When BeRb$_2$SiO$_4$ in #216 is calculated with DFT (LDA), the calculated band gap is 4.75 eV.
When TlAg$_2$Sb in #187 is calculated with DFT-PBEsol, the logarithmic mean energy of the phonons that couple is 5.9 meV, the London penetration depth without defects is 39 nm, the coherence length without defects is 1083 nm and the product of λ and the phonons' mean square energy is 38 meV².
When BaLi$_2$GeO$_4$ in #185 is calculated with r2SCAN, static, by perturbation theory, the largest static d for like polarisations is 1.55 pm/V and the powder-averaged static d is 0.77 pm/V.
When RbAuO2 in Cmcm is calculated with r2SCANh, the formation energy is -0.85 eV per atom.